When the band of the bend of CH bonded to two C and Hf (the 2nd highest in wavenumber of 6 such; one mode per cell) at the reacting site before the step O-Hf(C5H5)(NMe2)(OH)* + H2O → O-Hf(C5H5)(OH)2* + HNMe2 (earlier: HfCp(NMe2)3 binds at O-H and loses NMe2 as HNMe2, then H2O replaces the grafted group's NMe2 with OH, releasing HNMe2) on α-cristobalite SiO2(101) slab bearing 4.9 single silanols (≡Si-OH) per square nanometer of surface (1.6 nm² cell) is calculated with rev-vdW-DF2 (remark: such values missed their lab check in r2SCAN+rVV10), the harmonic frequency is 1242 1/cm.